DFT results

At the rVV10 level, C18H10Cl2N2O4 in P21/c (at 3 GPa) shows a lowest zone-center optical phonon frequency (negative if imaginary) of 49.55 1/cm.